Task: estimate the r²SCAN+D3(BJ) result for Sn5Ge6Si5 [P3m1].
Answer: density of states within about 0.4 eV of the Fermi energy 0.109 states/eV per atom

Task: estimate the PBEsol result for lutetium polonide (LuPo) [No. 225].
Answer: density of states within about 0.4 eV of the Fermi energy 0.701 states/eV per atom

Q: What does rVV10 give for Hf2ZrNbS8 [No. 156]?
A: The density of states within about 0.4 eV of the Fermi energy is 0.239 states/eV per atom.

Task: estimate the HSE06 result for a silicon-for-palladium substitution (site 1 of 2) in D022 TaPd3 [No. 139] (1 in 27).
Answer: density of states within about 0.4 eV of the Fermi energy 0.277 states/eV per atom